First-principles data

Q: What does DFT (r2SCAN) give for a neutral Cu-on-Pd antisite in La5PdCu2 (Fmmm) (32-atom cell)?
A: The density of states within about 0.4 eV of the Fermi level is 1.173 states/eV per atom.